Calculated properties

Within r²SCAN, KCuTiTeSeS (P2_1/m) is found to have a field gradient Vzz (K) of -1.37 ×10²¹ V/m², a field gradient's asymmetry (K) of 0.19, a quadrupole coupling size (K) of 1.99 MHz, a highest NQR line (K) of 1.00 MHz, a field gradient Vzz (Cu) of 1.79 ×10²¹ V/m² and a field gradient's asymmetry (Cu) of 0.46.
MgGa2 (P6_3/mmc) was studied in r²SCAN, where its absorption of a small sphere in water (400 to 700 nm) equals 5.7 μm²/μm³ and its absorption of a small sphere in water (700 to 1350 nm) equals 2.6 μm²/μm³.
WB4 (P63/mmc) was studied in r²SCAN, where its colour CIELAB (L*) equals 77, its colour CIELAB (a*) equals 0.00, its colour CIELAB (b*) equals 6 and its colour CIELAB (C*) equals 7.
Within r²SCAN, Co5NiGa6 (Cmmm) is found to have a field gradient Vzz (Ni) of -1.38 ×10²¹ V/m², a field gradient's asymmetry (Ni) of 0.20, a quadrupole coupling size (Ni) of 5.39 MHz and a highest NQR line (Ni) of 2.71 MHz.
Y6ZnSi2 (Immm) was studied in r²SCAN, where its mean interband ε2 from 800 to 2500 nm equals 32.
Mn3RhP2 (Pmc2_1) was studied in r²SCAN, where its mean Bader charge (Mn) equals 0.82 e, its mean Bader charge (Rh) equals -0.47 e and its mean Bader charge (P) equals -0.99 e.
Within r2SCAN+rVV10, C28H38Br2Cu2N2P2PtS2 (P-1) is found to have a mean Bader charge (N) of -1.33 e, a mean Bader charge (H) of 0.07 e, a mean Bader charge (Pt) of 0.21 e, a mean Bader charge (Cu) of 0.59 e, a mean Bader charge (C) of -0.15 e and a mean Bader charge (P) of 2.01 e.
Within r²SCAN, Tc(SeO3)2 (P2_1/c) is found to have a net magnetic moment of 0.00 μB/atom.
Tb2Pd2Pb (P4/mbm) was studied in r²SCAN, where its electrons per atom (filled shells, Tb 5d) equals 2.0, its band centre from the Fermi level (filled shells, Tb 5d) equals -2.54 eV, its electrons per atom (filled shells, Pd 4d) equals 9.3, its band centre from the Fermi level (filled shells, Pd 4d) equals -3.44 eV, its electrons per atom (filled shells, Pb 6s) equals 1.5 and its band centre from the Fermi level (filled shells, Pb 6s) equals -8.93 eV.
Within r²SCAN, Sc5RhPd2 (Pbam) is found to have a states at the Fermi level of 0.65 per eV per atom.
Hf2Co6B (P4/mmm) was studied in r²SCAN, where its site moments (Hf) equals -0.19 μB and its site moments (B) equals -0.05 μB.
Mg2Pd3Sb2 (R3m) was studied in r²SCAN (remark: metallic, and in good metals electrons carry most of the heat), where its bulk over shear modulus equals 3.25, its longitudinal sound speed equals 4.23 km/s, its transverse sound speed equals 1.98 km/s, its mean sound speed equals 2.23 km/s, its Debye temperature equals 249 K and its minimum lattice thermal conductivity equals 0.65 W/(m K).
Sr4Zn3Ga (Pmm2) was studied in r²SCAN (remark: metallic, and in good metals electrons carry most of the heat), where its bulk over shear modulus equals 2.14, its longitudinal sound speed equals 3.36 km/s, its transverse sound speed equals 1.80 km/s, its mean sound speed equals 2.01 km/s, its Debye temperature equals 190 K and its minimum lattice thermal conductivity equals 0.39 W/(m K).
Within r²SCAN, La6AgGa (I4/mmm) is found to have an electrons per atom (filled shells, La 5d) of 2.2, a band centre from the Fermi level (filled shells, La 5d) of -1.07 eV, an electrons per atom (filled shells, La 4f) of 0.1, a band centre from the Fermi level (filled shells, La 4f) of -0.76 eV, an electrons per atom (filled shells, Ag 4d) of 9.7 and a band centre from the Fermi level (filled shells, Ag 4d) of -5.03 eV.
Ni(VO)2(PO4)2·4H2O (I4/m) was studied in r2SCAN+U, where its electrons per atom (filled shells, Ni 3d) equals 8.2, its band centre from the valence band top (filled shells, Ni 3d) equals -3.21 eV, its electrons per atom (filled shells, V 3d) equals 3.0, its band centre from the valence band top (filled shells, V 3d) equals -3.54 eV, its electrons per atom (filled shells, H 1s) equals 0.4 and its band centre from the valence band top (filled shells, H 1s) equals -8.11 eV.
RbFe2PdCl8 (C2/m) was studied in r2SCAN+U+rVV10, where its distance to the next valence band of its spin equals 0.41 eV.
Within r2SCAN+U, AlCrO3 (R-3) is found to have a largest spin moment within a sphere of 2.41 μB.
YNiZn (Pnma) was studied in r²SCAN, where its formation energy equals -0.43 eV/atom.
Within r2SCAN+rVV10, BaSc2Te4 (Pnma) is found to have a formation energy of -1.67 eV/atom.
Within r²SCAN, SrSbO2Te (Cmcm) is found to have a hole mass (along a) of 0.20 m_e, a hole mass (along c) of 0.21 m_e and a hole mass (along b) of 6.8 m_e.
Within r2SCAN shifted to the HSE06 gap, KPu(AsO4)2 (C2/m) is found to have a refractive index at 589 nm (along b) of 1.96, a refractive index at 589 nm (at 34° from a) of 1.98 and a refractive index at 589 nm (at 32° from c) of 2.00.
LaMgIn2 (Fm-3m) was studied in r²SCAN, where its states at the Fermi level equals 0.50 per eV per atom.
Within r²SCAN, Rh2AsO6 (Pnnm) is found to have a mean Bader basin volume (Rh) of 11.3 Å³, a mean Bader basin volume (As) of 6.2 Å³ and a mean Bader basin volume (O) of 10.8 Å³.
Nb2Ni2Al (Cmmm) was studied in r²SCAN, where its absorption of a small sphere in water (400 to 700 nm) equals 11 μm²/μm³ and its absorption of a small sphere in water (700 to 1350 nm) equals 4.3 μm²/μm³.